DFT results

Within r²SCAN, BaZn4Sn12 (Im-3) is found to have a free-carrier plasma frequency of 3.69 eV, a root-mean-square Fermi velocity of 6.09 ×10⁵ m/s and a λ × ρ$_{0}$ of 24.3 ×10⁻¹⁶ Ω m². Within r²SCAN, Zr$_{5}$Sb$_{4}$ (P6$_{3}$/mcm, hexagonal) is found to have a free-carrier plasma frequency of 3.08 eV, a root-mean-square Fermi velocity of 3.20 ×10⁵ m/s, a λ × ρ$_{0}$ of 19.4 ×10⁻¹⁶ Ω m², a lowest Drude plasma frequency of 2.49 eV, a maximum Drude plasma frequency of 4.00 eV and a resistivity–mean free path product along the best axis of 12.8 ×10⁻¹⁶ Ω m². Within r²SCAN, Ba2CuAl4Si3 (P-4m2) is found to have a free-carrier plasma frequency of 3.34 eV, a root-mean-square Fermi velocity of 5.71 ×10⁵ m/s, a λ × ρ$_{0}$ of 28.3 ×10⁻¹⁶ Ω m², a lowest Drude plasma frequency of 1.36 eV, a maximum Drude plasma frequency of 3.97 eV and a resistivity–mean free path product along the best axis of 20.5 ×10⁻¹⁶ Ω m². Within r²SCAN+rVV10, KAmSe4 (P4/nbm) is found to have a free-carrier plasma frequency of 0.90 eV, a root-mean-square Fermi velocity of 1.98 ×10⁵ m/s, a λ × ρ$_{0}$ of 141 ×10⁻¹⁶ Ω m², a lowest Drude plasma frequency of 0.11 eV, a maximum Drude plasma frequency of 1.10 eV and a resistivity–mean free path product along the best axis of 94.6 ×10⁻¹⁶ Ω m². Within r²SCAN, Ga$_{8}$InMg$_{2}$ (P4/mmm, tetragonal) is found to have a free-carrier plasma frequency of 7.73 eV, a root-mean-square Fermi velocity of 11.6 ×10⁵ m/s, a λ × ρ$_{0}$ of 10.0 ×10⁻¹⁶ Ω m², a lowest Drude plasma frequency of 6.85 eV, a maximum Drude plasma frequency of 8.13 eV and a resistivity–mean free path product along the best axis of 9.27 ×10⁻¹⁶ Ω m². Within r²SCAN, Al$_{2}$ZnY$_{3}$ (P4/mmm, tetragonal) is found to have a free-carrier plasma frequency of 3.30 eV, a root-mean-square Fermi velocity of 4.63 ×10⁵ m/s, a λ × ρ$_{0}$ of 23.3 ×10⁻¹⁶ Ω m², a lowest Drude plasma frequency of 2.83 eV, a maximum Drude plasma frequency of 3.51 eV and a resistivity–mean free path product along the best axis of 20.4 ×10⁻¹⁶ Ω m². FeZrP (Pnma, orthorhombic) was studied in r²SCAN, where its free-carrier plasma frequency equals 1.97 eV, its root-mean-square Fermi velocity equals 2.33 ×10⁵ m/s, its λ × ρ$_{0}$ equals 32.0 ×10⁻¹⁶ Ω m², its lowest Drude plasma frequency equals 1.78 eV, its maximum Drude plasma frequency equals 2.06 eV and its resistivity–mean free path product along the best axis equals 29.5 ×10⁻¹⁶ Ω m². V$_{3}$Br$_{8}$ (R$\bar{3}$m, rhombohedral) was studied in r²SCAN+U+rVV10, where its free-carrier plasma frequency equals 0.68 eV, its root-mean-square Fermi velocity equals 0.86 ×10⁵ m/s, its λ × ρ$_{0}$ equals 102 ×10⁻¹⁶ Ω m², its lowest Drude plasma frequency equals 0.06 eV, its maximum Drude plasma frequency equals 0.84 eV and its resistivity–mean free path product along the best axis equals 68.8 ×10⁻¹⁶ Ω m². Within r²SCAN, Hf3Zr2NbN6 (C2/m) is found to have a free-carrier plasma frequency of 5.73 eV, a root-mean-square Fermi velocity of 7.29 ×10⁵ m/s, a λ × ρ$_{0}$ of 11.6 ×10⁻¹⁶ Ω m², a lowest Drude plasma frequency of 5.01 eV, a maximum Drude plasma frequency of 6.29 eV and a resistivity–mean free path product along the best axis of 10.0 ×10⁻¹⁶ Ω m². Within r²SCAN, ScNb5Mo6 (Immm) is found to have a free-carrier plasma frequency of 5.78 eV, a root-mean-square Fermi velocity of 4.87 ×10⁵ m/s, a λ × ρ$_{0}$ of 8.02 ×10⁻¹⁶ Ω m², a lowest Drude plasma frequency of 5.29 eV, a maximum Drude plasma frequency of 6.53 eV and a resistivity–mean free path product along the best axis of 6.41 ×10⁻¹⁶ Ω m². Within r²SCAN+rVV10, IrSrBa$_{3}$ (Cc, monoclinic) is found to have a free-carrier plasma frequency of 1.84 eV, a root-mean-square Fermi velocity of 2.95 ×10⁵ m/s, a λ × ρ$_{0}$ of 46.0 ×10⁻¹⁶ Ω m², a lowest Drude plasma frequency of 1.27 eV, a maximum Drude plasma frequency of 2.16 eV and a resistivity–mean free path product along the best axis of 34.3 ×10⁻¹⁶ Ω m². Pt$_{2}$PdNi (P4/mmm, tetragonal) was studied in r²SCAN, where its free-carrier plasma frequency equals 6.99 eV, its root-mean-square Fermi velocity equals 6.20 ×10⁵ m/s, its λ × ρ$_{0}$ equals 6.94 ×10⁻¹⁶ Ω m², its lowest Drude plasma frequency equals 6.08 eV, its maximum Drude plasma frequency equals 7.41 eV and its resistivity–mean free path product along the best axis equals 6.23 ×10⁻¹⁶ Ω m². Ga$_{5}$NiY$_{3}$ (P$\bar{6}$2m, hexagonal) was studied in r²SCAN, where its free-carrier plasma frequency equals 2.69 eV, its root-mean-square Fermi velocity equals 4.53 ×10⁵ m/s, its λ × ρ$_{0}$ equals 32.7 ×10⁻¹⁶ Ω m², its lowest Drude plasma frequency equals 2.49 eV, its maximum Drude plasma frequency equals 2.78 eV and its resistivity–mean free path product along the best axis equals 32.0 ×10⁻¹⁶ Ω m². Within r²SCAN, YScHf (Cmcm) is found to have a free-carrier plasma frequency of 2.78 eV, a root-mean-square Fermi velocity of 2.55 ×10⁵ m/s, a λ × ρ$_{0}$ of 17.3 ×10⁻¹⁶ Ω m², a lowest Drude plasma frequency of 1.87 eV, a maximum Drude plasma frequency of 3.26 eV and a resistivity–mean free path product along the best axis of 13.5 ×10⁻¹⁶ Ω m². Zn$_{2}$Rh$_{4}$TiHf (P4/mmm, tetragonal) was studied in r²SCAN, where its free-carrier plasma frequency equals 2.49 eV, its root-mean-square Fermi velocity equals 5.13 ×10⁵ m/s, its λ × ρ$_{0}$ equals 43.2 ×10⁻¹⁶ Ω m², its lowest Drude plasma frequency equals 2.39 eV, its maximum Drude plasma frequency equals 2.67 eV and its resistivity–mean free path product along the best axis equals 37.8 ×10⁻¹⁶ Ω m². Within r²SCAN, Mo2IrB2 (Immm) is found to have a free-carrier plasma frequency of 4.77 eV, a root-mean-square Fermi velocity of 4.71 ×10⁵ m/s, a λ × ρ$_{0}$ of 10.8 ×10⁻¹⁶ Ω m², a lowest Drude plasma frequency of 4.06 eV, a maximum Drude plasma frequency of 5.79 eV and a resistivity–mean free path product along the best axis of 7.46 ×10⁻¹⁶ Ω m².